[r2SCAN+rVV10] sodium orthotantalate (Na3TaO4) (P2/c): total magnetic moment per atom = 0.00 μ_B/atom
[r2SCAN+rVV10] Li4CuZnGe2 (P-4m2): total magnetic moment per atom = 0.00 μ_B/atom
[r2SCAN] Pt2LaSi2 (I4/mmm): total magnetic moment per atom = 0.00 μ_B/atom
[HSEsol] Tl2Si2O5 (Pbcn): total magnetic moment per atom = 0.00 μ_B/atom